Computed values

Formula, Case, Method, Remark, Result
"freestanding (011)-oriented HfO2 thin film 8 cation layers thick, cut from the ferroelectric orthorhombic Pca2_1 phase", "polar axis c, with 2 × (O replaced by 2 F) on each face per 37 Å² cell", r²SCAN+rVV10, not checked against measurements, mean Bader charge of the cations in cation layer 1 from the face the polarization points toward 2.68 e; mean Bader charge of the cations in cation layer 2 from the face the polarization points toward 2.68 e; mean Bader charge of the cations in cation layer 3 from the face the polarization points toward 2.66 e; mean Bader charge of the cations in cation layer 4 from the face the polarization points toward 2.66 e; mean Bader charge of the cations in cation layer 5 from the face the polarization points toward 2.66 e; mean Bader charge of the cations in cation layer 6 from the face the polarization points toward 2.66 e
freestanding (211)-oriented antipolar Pbca ZrO2 thin film with a thickness of 4 cation layers, "indexed on a 10.1 × 5.3 × 5.1 Å cell, bare", r²SCAN+rVV10, not checked against measurements, average cation Bader charge in cation layer 1 from the surface (averaged over both surfaces) 2.65 e; average cation Bader charge in cation layer 2 from the surface (averaged over both surfaces) 2.68 e
"freestanding (010)-oriented Hf0.5Zr0.5O2 thin film 6 cation layers thick, cut from the ferroelectric orthorhombic Pca2_1 phase", "polar axis c, Hf and Zr in alternate planes, with 4 H2O taken up on each face per 27 Å² cell", r²SCAN+rVV10, not checked against measurements, average cation Bader charge in cation layer 1 from the surface (averaged over both surfaces) 2.68 e; average cation Bader charge in cation layer 2 from the surface (averaged over both surfaces) 2.67 e; average cation Bader charge in cation layer 3 from the surface (averaged over both surfaces) 2.67 e